Calculated properties

compound; symmetry; case; theory; remark; surface energy per unit area [J/m^2]
(101̄1) RbHg₃Cd₃GeAs₃S₁₂ surface; R3; -; r2SCAN+rVV10; -; 0.5
(321) GaSe surface; I4/mcm; -; r²SCAN; perhaps lowered by a distortion; 0.1
RuBeSi; Fdd2; (021) surface; r²SCAN; may be polar; 2.6
(001) PbYBiZrO₆ surface; P4bm; -; r2SCAN+rVV10; may be polar; 0.4
(101̄2) Pb₄Bi₃ surface; P6₃/m; -; r2SCAN+rVV10; -; 0.5
Ti6Si2B; P-62m; (10-10) surface; r²SCAN; -; 2.5
(113) Ta₂Os₄ZnSn surface; P4/mmm; -; r²SCAN; -; 2.7
(103) scheelite-type ZrSiO₄ surface; -; -; r²SCAN; -; 1.4
(111) FeCoNi₂ surface; P4/mmm; -; r²SCAN; -; 2.4
(100) Y₃InBi₄ surface; Pm3̄m; -; r²SCAN; -; 0.5
(133) ZnSc₈Hf₆N₁₅ surface; C2/m; -; GGA-PBEsol; -; 1.5
(112̄2) TaBeB surface; P6̄m2; -; r²SCAN; -; 3.8
Be2SiTe4; I-4; (112) surface; r2SCAN+rVV10; -; 0.6
(012) MnRuSn surface; Pnma; -; r²SCAN; -; 1.3
Y2S3; P-4m2; (001) surface; r²SCAN; -; 0.6
CsAu4Ga4; I4/m; (110) surface; r²SCAN; -; 0.6